cubic Zr3Zn2O (P4132), (001) surface, 7.2 Å slab / HSE06 hybrid DFT / work function 3.44 eV